Calculated properties

In3Ga2AsP4 [R3m, no. 160] by PET-MAD-S 1.6 (machine-learned potential) (remark: without LO-TO splitting) => highest-frequency Γ mode without LO–TO splitting 367 cm-1
Hg2Zn4TeSSe4 [C2, no. 5] by r²SCAN+D4+SOC => calculated band gap 0.74 eV
TiMo2TaSi4 [Pmm2, no. 25], -1.5% uniaxial strain along [010] by MS1 => density of states N(E) averaged over approximately EF ± 0.2 eV 0.456 states/eV per atom, energy relative to the unstrained structure 2.830 meV atom⁻¹, uniaxial stress (tension positive) -3.933 GPa
BeCd3S2Se2 [R3m, no. 160], +1% biaxial strain in the (10-10) plane, other dimensions held by PET-MAD-S 1.6 (machine-learned potential) => energy relative to the unstrained structure 2.056 meV atom⁻¹, ⟨σ∥⟩ (tension positive) 1.340 GPa